{"formula": "NbMo6", "sg": "R-3m, rhombohedral", "xc": "MACE-MPA-0 (machine-learned potential)", "energy of formation [eV per atom]": -0.1}
{"formula": "TiRh8", "case": "(110) surface slab, about 11 Å thick ({100} on the underlying cubic axes), with Ru for the outermost Rh", "xc": "N12", "work function [eV]": 4.5}
{"formula": "Hf6MnAs2", "sg": "P-62m", "xc": "MACE-MPA-0 (machine-learned potential)", "shear modulus (Hill average) [GPa]": 59.70, "Young's modulus (Hill average) [GPa]": 157.1, "elastic constant C11 [GPa]": 203.7, "elastic constant C12 [GPa]": 108.0, "elastic constant C13 [GPa]": 116.0, "elastic constant C33 [GPa]": 191.8}
{"formula": "Co5Pd3", "sg": "Amm2, orthorhombic", "xc": "PBEsol+DMFT", "calculated band gap [eV]": 0.0}
{"formula": "VCoSi", "sg": "R-3m", "case": "(11-20) surface, 7.5 Å film", "xc": "r2SCAN+rVV10", "remark": "doubtful", "largest spin moment on one atom [μB]": 2.083}
{"formula": "BaRuRhP2", "sg": "I-4m2, tetragonal", "case": "neutral vacant P site, 25-atom cell, from the pure elements", "xc": "r2SCAN", "defect formation energy [eV]": 3.6}
{"formula": "(010) Ca2Ir2InSn3 surface", "sg": "Cm, monoclinic", "case": "8.7 Å film", "xc": "HSE12s", "remark": "doubtful: it includes the strain energy of another functional's geometry", "surface energy [J/m²]": 1.2}
{"formula": "alpha-quartz GeO2", "sg": "P3121", "case": "(10-11) surface, 10.3 Å film", "xc": "HSE06", "mean distance to the nearest neighbour [Å]": 1.702, "distance between the film's outermost nuclei [Å]": 8.955, "shortest distance between two atoms [Å]": 1.630}
{"formula": "(010) MgHgZnTe3 surface", "sg": "Cm, monoclinic", "case": "4.5 Å film", "xc": "BEEF-vdW", "remark": "doubtful: it includes the strain energy of another functional's geometry", "surface energy [J/m²]": 0.2}
{"formula": "SrAuAs", "sg": "P-6m2", "case": "(11-20) surface, 11.0 Å film", "xc": "r2SCAN+rVV10", "remark": "doubtful: it includes the strain energy of another functional's geometry", "surface energy [J/m²]": 1.0}
{"formula": "corundum-type indium sesquioxide", "sg": "R-3c, rhombohedral", "case": "Te substituting for In, 1 in 16", "experiment": "undoped In2O3 (corundum (α), R-3c): optical gap = 3.7 eV", "xc": "r2SCAN", "calculated widest gap near the Fermi level [eV]": 1.172, "calculated gap between filled and empty levels [eV]": 0.000}
{"formula": "indium vanadate-I", "case": "Hf substituting for In (site 2 of 2), 1 in 4", "xc": "r2SCAN", "lattice constant a [Å]": 10.29, "lattice constant b [Å]": 9.441, "lattice constant c [Å]": 7.064, "mean distance from the doped site to its 6 nearest neighbours [Å]": 2.098, "change in volume per atom [%]": -0.275}